Simulation summary

At the DFT-r2SCAN level, a (001)-oriented surface of KCoO$_2$ (space group P4/nmm, no. 129) shows an ionization potential of 2.9 eV.

At the DFT-r2SCAN level, a (110)-oriented surface of chalcopyrite silver thiogallate (space group I-42d, no. 122) shows an ionization potential of 6.2 eV.